PdAgSn2 (P-3m1) by r2SCAN meta-GGA → width of the photon-energy range with hyperbolic dispersion 0.00 eV, mean imaginary dielectric constant ε₂ due to interband transitions at wavelengths of 800 to 2500 nm 44
C14H18I2N2P2 (P21) by r2SCAN+rVV10 shifted to the HSE06 gap → n_∞ 2.04, electronic dielectric constant 4.14, index of refraction at 589 nm 2.24, long-wavelength birefringence 0.324, 589 nm birefringence 0.533, reciprocal dispersive power 4.1